r2SCAN run on a-GaZnO (Ga:Zn = 1:5), Ga atom (bonded to 4 O; 3.87 Å from the defect) at interstitial H (charge -1; as H on metal; nearest metals Zn at 1.5 Å, Zn at 2.0 Å, Zn at 2.7 Å, Zn at 2.8 Å and Zn at 3.0 Å) (remark: such values missed their lab check; a learned potential made the glass; usually not the lowest form at this charge; the sign means little, as η is near 1) finished: quadrupole coupling C_Q of ⁷¹Ga = 13.7 MHz, field-gradient asymmetry η = 0.92
HSE06 on r2SCAN geometries run on Ga2O3 (amorphous), Ga atom (bonded to 5 O at 1.89 to 1.96 Å), quenched, defect-free, sample ID 8 (remark: such values missed their lab check; a learned potential made the glass) finished: quadrupole coupling C_Q of ⁷¹Ga = -18.2 MHz
HSE06 on r2SCAN geometries run on a-InGaO (In:Ga = 1:5), Ga atom (bonded to 5 O; 3.98 Å from the defect) at interstitial H (charge +1; as a hydroxyl; nearest metals Ga at 2.4 Å, Ga at 2.5 Å, Ga at 2.9 Å, In at 3.0 Å and Ga at 3.1 Å) (remark: such values missed their lab check; a learned potential made the glass; includes a lasting rearrangement of the glass) finished: quadrupole coupling C_Q of ⁷¹Ga = -16.7 MHz
HSE06 on r2SCAN geometries run on a-InGaO (In:Ga = 2:1), Ga atom (bonded to 4 O; 2.47 Å from the defect) at an O vacancy (charge +2; the missing O was bonded to 3 In and 1 Ga; nearest metals In at 2.4 Å, Ga at 2.5 Å, In at 2.5 Å, In at 2.6 Å and Ga at 3.3 Å) (remark: such values missed their lab check; a learned potential made the glass; includes a lasting rearrangement of the glass; the sign means little, as η is near 1) finished: quadrupole coupling C_Q of ⁷¹Ga = 15.3 MHz
r2SCAN run on amorphous Ga-Zn oxide (Ga:Zn = 1:1), Ga atom (bonded to 4 O at 1.80 to 1.90 Å), defect-free, quenched sample 8 (remark: such values missed their lab check; a learned potential made the glass) finished: quadrupole coupling C_Q of ⁷¹Ga = 21.0 MHz, field-gradient asymmetry η = 0.46
HSE06 on r2SCAN geometries run on amorphous Ga-Zn oxide (Ga:Zn = 5:1), Ga atom (bonded to 4 O at 1.79 to 1.95 Å), defect-free, quenched sample 3 (remark: such values missed their lab check; a learned potential made the glass) finished: quadrupole coupling C_Q of ⁷¹Ga = 24.1 MHz
HSE06 on r2SCAN geometries run on amorphous In-Ga oxide (In:Ga = 1:2), Ga atom (neighbours O at 1.78, 1.79, 1.83 and 1.93 Å; nearest metal In at 3.02 Å; 2.43 Å from the defect) at interstitial H (charge +1; as a hydroxyl; nearest metals Ga at 2.2 Å, Ga at 2.4 Å, Ga at 2.7 Å, Ga at 2.7 Å and Ga at 2.8 Å) (remark: such values missed their lab check; a learned potential made the glass; includes a lasting rearrangement of the glass) finished: quadrupole coupling C_Q of ⁷¹Ga = 30.8 MHz, field-gradient asymmetry η = 0.17
LAK on r2SCAN geometries run on amorphous multicomponent oxide with In, Ga and Zn cations in a mole ratio of 1:3:6, Ga atom (bonded to 4 O; 3.92 Å from the defect) at an O vacancy (charge 0; the missing O was bonded to 4 Zn; nearest metals Zn at 1.6 Å, Zn at 1.8 Å, Zn at 1.8 Å, Zn at 2.9 Å and Zn at 3.1 Å) (remark: such values missed their lab check; a learned potential made the glass; the sign means little, as η is near 1) finished: quadrupole coupling C_Q of ⁷¹Ga = -9.6 MHz
HSE06 on r2SCAN geometries run on amorphous multicomponent oxide with In, Ga and Zn cations in a mole ratio of 1:4:1, Ga atom (bonded to 4 O; 3.30 Å from the defect) at interstitial H (charge -1; as a hydroxyl; nearest metals Ga at 2.4 Å, In at 2.4 Å, Ga at 2.5 Å, Zn at 2.6 Å and Ga at 2.7 Å) (remark: such values missed their lab check; a learned potential made the glass; metals trap two of the electrons, and in HSE06 such forms are almost never as stable as charge +1; the sign means little, as η is near 1) finished: quadrupole coupling C_Q of ⁷¹Ga = 14.6 MHz
HSE06 on r2SCAN geometries run on a-GaZnO (Ga:Zn = 1:2), Ga atom (bonded to 4 O; 3.75 Å from the defect) at an O vacancy holding one H (charge +1; as H on metal; the missing O was bonded to 4 Zn; nearest metals Zn at 1.7 Å, Zn at 1.9 Å, Zn at 2.1 Å, Zn at 2.4 Å and Zn at 3.4 Å) (remark: such values missed their lab check; a learned potential made the glass) finished: quadrupole coupling C_Q of ⁷¹Ga = 22.6 MHz
r2SCAN run on amorphous multicomponent oxide with In, Ga and Zn cations in a mole ratio of 1:2:1, Ga atom (with a share of the trapped electrons; neighbours O at 1.89, 1.92 and 1.95 Å; nearest metal Ga at 2.46 Å; 4.03 Å from the defect) at interstitial H (charge -1; as a hydroxyl; nearest metals In at 2.7 Å, In at 2.9 Å, Ga at 3.1 Å, Ga at 3.2 Å and In at 3.2 Å) (remark: such values missed their lab check; a learned potential made the glass; metals trap two of the electrons, and in HSE06 such forms are almost never as stable as charge +1; includes a lasting rearrangement of the glass) finished: quadrupole coupling C_Q of ⁷¹Ga = -26.3 MHz, field-gradient asymmetry η = 0.67
r2SCAN run on a-GaZnO (Ga:Zn = 2:1), Ga atom (bonded to 4 O; 3.63 Å from the defect) at an O vacancy (charge 0; the missing O was bonded to 2 Ga and 1 Zn; nearest metals Ga at 1.4 Å, Ga at 1.7 Å, Zn at 2.3 Å, Ga at 3.1 Å and Ga at 3.1 Å) (remark: such values missed their lab check; a learned potential made the glass) finished: quadrupole coupling C_Q of ⁷¹Ga = -17.1 MHz, field-gradient asymmetry η = 0.73
LAK on r2SCAN geometries run on a-InGaO (In:Ga = 3:1), Ga atom (bonded to 4 O; 3.91 Å from the defect) at an O vacancy with one H 2.6 Å away (charge -1; as H on metal; the missing O was bonded to 3 In; the metals nearest to the vacant site are In at 1.6 Å, In at 2.2 Å, In at 2.5 Å, In at 2.8 Å and Ga at 3.0 Å) (remark: such values missed their lab check; a learned potential made the glass; it may ionize in a larger cell; metals trap two of the electrons, and in HSE06 such forms are almost never as stable as charge +1) finished: quadrupole coupling C_Q of ⁷¹Ga = 10.5 MHz
r2SCAN run on amorphous multicomponent oxide with In, Ga and Zn cations in a mole ratio of 3:1:1, Ga atom (bonded to 4 O at 1.82 to 1.89 Å) (the lower in coupling of 2 such), quenched, defect-free, sample ID 8 (remark: such values missed their lab check; a learned potential made the glass) finished: quadrupole coupling C_Q of ⁷¹Ga = -18.3 MHz, field-gradient asymmetry η = 0.34
HSE06 on r2SCAN geometries run on amorphous In-Ga-Zn oxide (In:Ga:Zn = 2:3:1), Ga atom (bonded to 4 O at 1.80 to 1.92 Å) (the lower in coupling of 2 such), defect-free, quenched sample 3 (remark: such values missed their lab check; a learned potential made the glass) finished: quadrupole coupling C_Q of ⁷¹Ga = 19.7 MHz
HSE06 on r2SCAN geometries run on amorphous multicomponent oxide with In, Ga and Zn cations in a mole ratio of 2:1:3, Ga atom (bonded to 4 O at 1.81 to 1.85 Å), quenched, defect-free, sample ID 4 (remark: such values missed their lab check; a learned potential made the glass) finished: quadrupole coupling C_Q of ⁷¹Ga = 14.1 MHz